DFT results

Q: What does PBEsol ΔSCF on r2SCAN+rVV10 geometries give for a surface Hf atom (bonded to 4 O and 2 F, and to Cl of the adsorbate; 1.1 Å below the adsorbate-free surface's top heavy atom) beside intact adsorbed ZrCl4 on fluorinated (001)-oriented m-HfO2 slab with 7.6 bridge-bonded F atoms per nm² (coverage 0.95 per nm²) (remark: its lab check passed, but had no case like this; one of several forms of this termination; the surface is metastable, as it has a lower form; less sure for a transition metal in a compound)?
A: The core-level Hf 4f7/2 binding-energy shift (relative to the substrate's own line) is 0.41 eV.